According to PET-OMAD-S (machine-learned potential), CdSiP2 (cadmium silicon phosphide) [I-42d, #122] (ε_[100] = +1.5%, uniaxial) has a strain energy of 1.136 meV atom⁻¹ and an applied uniaxial stress (σ > 0 for tension) of 1.101 GPa.